Computed values

With HSE06 on r2SCAN geometries, we obtain for an O atom (bonded to 1 In and 3 Zn; 3.15 Å from the defect) at interstitial H (charge -1; as H on metal; nearest metals Zn at 1.7 Å, Zn at 1.7 Å, Ga at 2.8 Å, Zn at 3.4 Å and Ga at 3.5 Å) in amorphous InGaZnO4 (remark: such values missed their lab check; a learned potential made the glass; usually not the lowest form at this charge; includes a lasting rearrangement of the glass) a quadrupole coupling C_Q of ¹⁷O of -2.94 MHz. Calculations on an O atom (bonded to 1 In and 2 Ga; 3.55 Å from the defect) at an O vacancy holding two H (charge +2; as one H on metal and a hydroxyl; the missing O was bonded to 4 Ga; nearest metals Ga at 1.8 Å, Ga at 2.0 Å, Ga at 2.2 Å, Ga at 2.2 Å and Ga at 3.3 Å) in amorphous In-Ga-O with In:Ga = 1:2 with LAK on r2SCAN geometries (remark: such values missed their lab check; a learned potential made the glass) yield a quadrupole coupling C_Q of ¹⁷O of 4.70 MHz.